DFT results

Compound; Space group; System; Functional; Remark; Harmonic wavenumber [cm-1]
ordered Hf0.5Zr0.5O2; Pc, no. 7; Si_Hf-C_O pair, polar orthorhombic phase, Hf and Zr in alternate (001) planes, charge +4, at a 4-fold site of O, C1 symmetry, local vibrational mode: the highest of 5, an asymmetric O-C-Si stretch; PBEsol at r2SCAN's lattice; its lab check passed, but had no case like this; 1409